{"formula": "BCl3 adsorbed on clean Si(100)-(2×2), primitive cell, buckled dimers", "case": "adsorbed without dissociation, 0.85/nm²", "xc": "CCSD(T)-corrected RPA+rSE//r2SCAN+rVV10", "remark": "not checked against measurements; at best metastable, as a reacted form is lower in r2SCAN+rVV10", "E_ads (negative for stable adsorption) [eV]": -1.03}
{"formula": "RuCp2 adsorbed on amorphous SiO2 with 2.1 OSiMe3 and 2.1 OH per nm²", "case": "adsorbed without dissociation, 0.69/nm²", "xc": "rev-vdW-DF2//r2SCAN+rVV10", "remark": "not checked against measurements; distant slab atoms move, so it may depend on the cell's size; one small patch, and a learned potential made the glass; the surface is metastable, as it has a lower form", "E_ads (negative for stable adsorption) [eV]": -0.74}
{"formula": "Al(OiPr)3 adsorbed on hydroxylated α-Al2O3(0001), with 15.3 bridging OH per nm²", "case": "adsorbed without dissociation, 0.73/nm²", "xc": "HSE06-D3//r2SCAN+rVV10", "remark": "not checked against measurements; counts from the monomer, though the vapour can be largely dimers", "E_ads (negative for stable adsorption) [eV]": -3.15}